Computed values

compound; case; functional; remark; e²qQ/h of ⁴⁷Ti [MHz]; integrated spin magnetization in the atom's Voronoi volume [electrons]
anatase (titanium dioxide); nearest-neighbor F_O–N_O pair, charge +1, spin 1/2, about Cs symmetry, nucleus: Ti with 4 O at 1.85 to 1.93 Å, 1 N at 2.00 Å and 1 F at 2.26 Å, 2.0 Å from the atom with the most spin; r2SCAN on HSE06 geometries; this charge is never the stable one; 37.7; -0.024